crystal, space group, system, functional, V/N [Å³/atom]
monoclinic Mg6S4SeTe, "Cm, monoclinic", -, PET-OMat-S (machine-learned potential), 25.4
tetragonal Ta2Pd2AlIn, "P-4m2, tetragonal", -, DFT-PBEsol, 18.7
YNi2Ga2, Fddd, -, BEEF-vdW, 17.2
trigonal KZnCoH6, "P312, trigonal", 5 GPa, DFT-r2SCAN, 9.6